DFT results

Calculations on an N dangling bond (backed by three Ga) with added F near the interface of SiO2 on the polar faces of GaN (1.0 Å into the GaN from interface 2, the N face, (000-1), of GaN against SiO2) with r2SCAN (remark: one site in one model; a lower structure may be missing; the passivant doesn't stay bonded at the defect; the defect moves or rebonds away from this site; the same calculation in HSE06 missed its lab check) yield a transition level above valence band of GaN (0/-1) of 1.11 eV and a transition level above valence band of GaN (-1/-2) of 1.72 eV. With TASK, we obtain for Se replacing a dangling-bond N atom whose three back-bonds go to Ga, near the Si3N4/GaN interface on the polar faces of GaN (d = 1.1 Å into GaN, interface 2: N-polar GaN(000-1)/Si3N4) (remark: one site in one model; a metastable level in HSE06; the carrier is trapped on other atoms nearby; the same calculation in HSE06 missed its lab check) a transition level above valence band of GaN (+1/0) of 0.73 eV.